Within rMS-RPBEl, GaAl3BAs5 in Imm2 is found to have a calculated direct gap Eg,dir of 1.000 eV.
Within HISS, Ni5Al2Ge in C2/m, #12 is found to have an average DOS within approximately ±0.4 eV of the Fermi level of 0.349 states/eV per atom.
Within PBEsol, substitutional Zr on the Sn site (Zr_Sn) in Sn2TiO4 in P4_2/mbc, #135 (substitution level 1/8) (remark: doubtful) is found to have an energy of substitution of -1.89 eV.
Within r2SCAN, the (10-10) surface of Y3Ag3Si2Ge in P-62m, #189 (12.1 Å thick film) is found to have an average DOS within approximately ±0.2 eV of the Fermi level of 0.211 states/eV per atom.
The (100) surface of ZrMoO4 in Cmmm, #65 (13.4 Å thick film) was studied in LDA (remark: doubtful: a missing or small moment may come from starting with too little spin, or none), where its E_vac − EF equals 5.16 eV.
Within HSE06, the (010) surface of fergusonite GdNbO4 (16.5 Å thick film) is found to have a total magnetic moment per atom of 1.17 μ_B/atom.
Within r2SCAN, the (010) surface of CuMnBiSe3 in P2_1/m, #11 (7.8 Å thick film) (remark: not the ground state) is found to have an ionization potential of 5.19 eV.
Ta4NbW in P4/mmm was studied in HISS+SOC, where its calculated bandgap equals 0.00 eV.
BaRh2Sb in R-3m, #166 was studied in r2SCAN, where its average DOS within approximately ±0.2 eV of the Fermi level equals 0.403 states/eV per atom and its Fermi-surface average of vF equals 4.307 10⁵ m/s.
Ti4AgZn in P4/mmm, #123 was studied in HSE06, where its calculated bandgap equals 0.00 eV.
ordered Cd0.5Zn0.5GeO3 in C2/c, #15 was studied in PBEsol, where its Debye temperature derived from elastic moduli equals 366.6 K.
In the lab, Cu2Al3 (P-3m1) shows a = 4.106, c = 5.094 Å (τ3). Cu2Al3 in P-3m1, #164 was studied in r2SCAN, where its a equals 4.102 angstrom and its c-axis length equals 4.995 angstrom.
Within r²SCAN+rVV10, a neutral missing Sn atom (v_Sn) in SnMoTe4 in P-6m2, #187 (24-atom supercell, elemental reference states) (remark: doubtful) is found to have a defect formation energy of 0.23 eV.
Within PBEsol, the (010) surface of Ca2Zn3Al in Cm, #8 (4.5 Å thick film) is found to have a specific surface energy of 1.01 J/m².
Within rVV10, P substituting for S (site 5 of 5) in Hf2Zr2S5Se3 in P3m1 (1 in 15) is found to have a calculated gap between the highest occupied and lowest unoccupied levels of 0.000 eV.
Within PET-OMat-S (machine-learned potential), Zr2VGe6 in C222, #21 is found to have a cell volume per atom of 17.2 A^3/atom.